{"formula": "reaction Ir(C2H4)2(Cp)* → Ir(C2H4)(Cp)* + C2H4* on Ir(211) precovered with 5.5 H per nm²", "case": "slab area 1.82 × 10⁻¹⁴ cm² per cell", "xc": "rev-vdW-DF2", "breaking Ir-C bond distance at the TS [Å]": 2.32, "magnitude of the imaginary vibrational wavenumber at the saddle point, slab kept rigid [cm^-1]": 275, "q_ads(TS), net Bader charge [e]": -0.23, "ΔZPE‡ (forward) [eV]": -0.01}